First-principles data

crystal & system & functional & remark & result \\
\hline
a shorted capacitor of polar (Pca21) Hf0.5Zr0.5O2 (111) between Ti(0001) electrodes & 6 cation planes thick, ordered alloy, hcp Ti strained to fit the film, abrupt single-domain model, polarization counted from cubic fluorite, at the interface that the polarization points toward & r2SCAN+rVV10 & not checked against measurements; the electrode is strained by up to 7.9%; an electrode reconstructed & areal density of contacts between oxygen in the film and titanium in the electrode 22.1 per nm²; length of the shortest contact between oxygen in the film and titanium in the electrode 1.99 angstrom; average contact length d$_{avg}$ from oxygen in the film to titanium in the electrode 2.17 angstrom; areal density of contacts between zirconium in the film and titanium in the electrode 19.9 per nm²; length of the shortest contact between zirconium in the film and titanium in the electrode 2.84 angstrom; average contact length d$_{avg}$ from zirconium in the film to titanium in the electrode 3.21 angstrom \\
the Σ53 (6-41)[11-2] symmetric tilt grain boundary in CsCl-type RhAl & - & r2SCAN + Landauer transport & this method missed its lab check on pure metals' clean boundaries; may not be converged & area-specific resistance 3.50 fΩ m²; average probability of electron reflection 59.8 %; areal Landauer conductance 0.1709 ×10¹⁵ S/m² \\
IrO$_2$ (110) surface, no adsorbates & etch step Cl2(g) → 2 Cl (each on 1 Ir) (Cl2 breaking its Cl-Cl bond), 1.20 nm² cell & RPBE//r2SCAN+rVV10 & not checked against measurements; its electronic state is in doubt; the saddle may be that of another motion & transition-state energy relative to the final state, E$_{TS}$ − E$_{FS}$ 2.27 eV \\
amorphous InGaZnO4 & O atom (bonded to 2 In and 1 Ga; 2.75 Å from the defect) at interstitial H (charge +1; as a hydroxyl; nearest metals In at 2.3 Å, Ga at 2.4 Å, In at 2.5 Å, Ga at 2.6 Å and Ga at 2.9 Å) & r2SCAN meta-GGA & not checked against measurements; a learned potential made the glass; without the cell's charged background, about 0.2 eV higher per unit of positive charge; with the core hole its sign may differ & O 1s binding energy shift without final-state effects, relative to the O average in the defect-free film 0.03 eV; initial-state ΔBE(O 1s) vs. the same atom without the defect 0.09 eV \\